Simulation summary

a C dangling bond (backed by three Si) with added S near the interface of SiO2 on the polar faces of 4H-SiC, 0.9 Å into the 4H-SiC from interface 2, the C face, (000-1), of 4H-SiC against SiO2 / hybrid DFT (HSE06) (remark: one site in one model; its depth differs with its charge) / spin-only total magnetic moment of the supercell, charge state +1: 0.00 Bohr magnetons / closest-neighbor bond length of the S atom, to C, charge state +1: 1.694 Å / net atomic charge on the S atom from IAO population analysis, charge state +1: 0.40 e
rhodium [Fm-3m, cubic], Ge solute atom at an Rh lattice site, coherent TB on (111), / PBEsol on r2SCAN geometries (remark: not checked against measurements) / E_seg at the near-fault site favoured by r2SCAN but not by this method, negative for binding: -0.053 eV